## Co3IrSb4P4 (P1)
LDA results
remark: doubtful: it includes the strain energy of another functional's geometry
energy of formation: -0.46 eV/atom

## GaTaO4 (Pnc2)
HSE06 results
energy of formation: -2.51 eV/atom

## Co2Ni8Zn (C2/m)
r2SCAN results
energy of formation: -0.04 eV/atom

## orthorhombic In7Sn5 (Pmm2)
mBEEF results
remark: doubtful: it includes the strain energy of another functional's geometry
energy of formation: 0.05 eV/atom

## trigonal Mn2Rh3Sb (P-3m1)
r2SCAN results
remark: doubtful: it includes the strain energy of another functional's geometry
energy of formation: -0.53 eV/atom

## tetragonal Sc4ZrN4 (I4/m)
r2SCAN results
energy of formation: -1.91 eV/atom

## monoclinic strontium yttrium tantalate (P21/c)
LDA results
remark: doubtful: it includes the strain energy of another functional's geometry
energy of formation: -3.70 eV/atom

## triclinic ordered ZnSn0.75Ge0.25N2 (P1)
PET-OMat-S+D3(BJ) (machine-learned potential) results
energy of formation: -0.16 eV/atom

## pyrite lithium superoxide
MACE-MPA-0 (machine-learned potential) results
energy of formation: -1.09 eV/atom

## monoclinic ordered Sn0.25Ge0.75S0.5Te0.25Se0.25 (Cm)
PET-OMat-S (machine-learned potential) results
energy of formation: -0.22 eV/atom

## tetragonal YZrZn2 (P4/mmm)
PBEsol results
energy of formation: -0.30 eV/atom

## rhombohedral KNa2YCl6 (R3)
PET-MAD-S 1.6 (machine-learned potential) results
energy of formation: -2.37 eV/atom